Relaxed structures from a DFT study of a free-standing 1.24 nm thick (111) film of TiSi2 (Fddd); with a the shortest axis and c the longest, 20 atomic layers, both faces Si-terminated and cut 0.28 Å above the next Si layer, with 4.4 N atoms/nm² adsorbed in an ordered layer on the top face

They can include metastable forms, forms that only their symmetry keeps from distorting, and reference structures, such as a clean host or a free molecule. Many lattices were held, and may come from another functional.

A film (1 N, 14 Si and 6 Ti atoms), relaxed in PBEsol:
21
Lattice="4.7607 0 0 1.2005 4.7371 0 0 0 26.4" pbc="T T F"
Si 3.188 3.617 7.625
Si 3.521 1.254 7.934
Si 1.123 3.332 8.873
Ti 1.145 0.813 9.112
Ti 3.575 2.74 10.121
Si 3.556 0.23 10.343
Si 1.206 2.15 11.298
Si 2.328 4.391 11.572
Si 3.528 1.529 12.498
Ti 4.712 3.756 12.839
Ti 1.151 0.935 13.767
Si 2.362 3.135 14.022
Si 3.567 0.363 15.012
Si 4.685 2.608 15.249
Si 2.325 4.462 16.098
Ti 2.319 1.974 16.619
Ti 4.75 3.882 17.439
Si 4.663 1.39 17.598
N 3.33 2.522 18.544
Si 2.311 3.992 18.561
Si 2.872 0.89 19.276

A film (1 N, 14 Si and 6 Ti atoms), relaxed in PBEsol:
21
Lattice="4.7607 0 0 1.2005 4.7371 0 0 0 26.4" pbc="T T F"
Si 3.22 3.616 7.521
Si 3.558 1.246 7.842
Si 1.155 3.35 8.773
Ti 1.186 0.827 9.018
Ti 3.61 2.757 10.014
Si 3.594 0.245 10.26
Si 1.24 2.165 11.205
Si 2.373 4.398 11.486
Si 3.555 1.567 12.413
Ti 4.767 3.78 12.754
Ti 1.177 0.966 13.659
Si 2.414 3.171 13.974
Si 3.562 0.403 14.921
Si 4.744 2.629 15.148
Si 2.368 4.513 16.064
Ti 2.398 2.001 16.615
Ti 4.708 3.903 17.321
Si 4.799 1.366 17.537
Si 2.43 3.776 18.574
N 4.607 0.143 18.912
Si 2.929 0.771 19.357

A film (1 N, 14 Si and 6 Ti atoms), relaxed in PBEsol:
21
Lattice="4.7607 0 0 1.2005 4.7371 0 0 0 26.4" pbc="T T F"
Si 3.231 3.581 7.528
Si 3.574 1.213 7.864
Si 1.187 3.327 8.798
Ti 1.21 0.802 9.027
Ti 3.647 2.732 10.03
Si 3.625 0.225 10.279
Si 1.279 2.137 11.215
Si 2.4 4.377 11.492
Si 3.593 1.538 12.431
Ti 4.793 3.752 12.75
Ti 1.225 0.942 13.673
Si 2.433 3.152 13.977
Si 3.612 0.355 14.919
Si 4.772 2.573 15.186
Si 2.392 4.477 16.12
Ti 2.404 1.982 16.491
Ti 4.753 3.884 17.335
Si 4.78 1.351 17.551
Si 2.229 3.464 18.727
Si 2.368 0.758 18.884
N 2.41 2.155 19.797

A film (1 N, 14 Si and 6 Ti atoms), relaxed in PBEsol:
21
Lattice="4.7607 0 0 1.2005 4.7371 0 0 0 26.4" pbc="T T F"
Si 3.199 3.623 7.565
Si 3.526 1.248 7.9
Si 1.141 3.357 8.827
Ti 1.16 0.832 9.068
Ti 3.594 2.762 10.059
Si 3.579 0.253 10.316
Si 1.222 2.17 11.249
Si 2.346 4.412 11.526
Si 3.532 1.575 12.47
Ti 4.734 3.784 12.785
Ti 1.164 0.979 13.719
Si 2.375 3.182 13.999
Si 3.563 0.386 14.937
Si 4.688 2.616 15.223
Si 2.327 4.501 16.134
Ti 2.331 1.997 16.453
Ti 4.622 3.919 17.481
Si 4.768 1.365 17.633
Si 2.203 3.414 18.624
N 3.583 4.355 19.125
Si 3.06 1.209 19.25

A film (1 N, 14 Si and 6 Ti atoms), relaxed in r2SCAN:
21
Lattice="4.7607 0 0 1.2005 4.7371 0 0 0 26.4" pbc="T T F"
Si 3.089 3.573 7.513
Si 3.555 1.277 7.85
Si 1.138 3.376 8.864
Ti 1.173 0.846 9.031
Ti 3.591 2.783 10.04
Si 3.575 0.276 10.278
Si 1.23 2.174 11.241
Si 2.337 4.423 11.51
Si 3.522 1.587 12.457
Ti 4.739 3.792 12.777
Ti 1.167 0.983 13.718
Si 2.393 3.183 14.007
Si 3.577 0.385 14.948
Si 4.685 2.614 15.227
Si 2.327 4.498 16.156
Ti 2.331 1.996 16.458
Ti 4.641 3.899 17.508
Si 4.75 1.35 17.637
Si 2.231 3.384 18.679
N 3.583 4.355 19.155
Si 3.082 1.183 19.293

A film (1 N, 14 Si and 6 Ti atoms), relaxed in PBEsol:
21
Lattice="4.7607 0 0 1.2005 4.7371 0 0 0 26.4" pbc="T T F"
Si 3.215 3.559 7.548
Si 3.558 1.202 7.857
Si 1.153 3.285 8.805
Ti 1.187 0.763 9.041
Ti 3.604 2.697 10.043
Si 3.593 0.185 10.274
Si 1.241 2.104 11.226
Si 2.366 4.343 11.504
Si 3.557 1.493 12.434
Ti 4.755 3.708 12.774
Ti 1.174 0.902 13.693
Si 2.398 3.102 13.97
Si 3.581 0.309 14.927
Si 4.717 2.556 15.209
Si 2.393 4.436 16.099
Ti 2.344 1.931 16.501
Ti 4.706 3.834 17.438
Si 4.67 1.271 17.506
N 1.2 2.165 18.393
Si 2.319 3.701 18.532
Si 2.598 1.234 19.167

A film (1 N, 14 Si and 6 Ti atoms), relaxed in r2SCAN:
21
Lattice="4.7607 0 0 1.2005 4.7371 0 0 0 26.4" pbc="T T F"
Si 3.107 3.495 7.497
Si 3.593 1.215 7.808
Si 1.149 3.288 8.841
Ti 1.203 0.76 9.004
Ti 3.599 2.709 10.023
Si 3.592 0.198 10.239
Si 1.249 2.097 11.22
Si 2.357 4.344 11.492
Si 3.543 1.499 12.424
Ti 4.76 3.71 12.769
Ti 1.177 0.906 13.688
Si 2.417 3.103 13.986
Si 3.594 0.302 14.938
Si 4.714 2.552 15.221
Si 2.385 4.441 16.121
Ti 2.357 1.931 16.509
Ti 4.714 3.849 17.449
Si 4.688 1.277 17.527
N 1.206 2.158 18.417
Si 2.321 3.688 18.563
Si 2.605 1.257 19.204
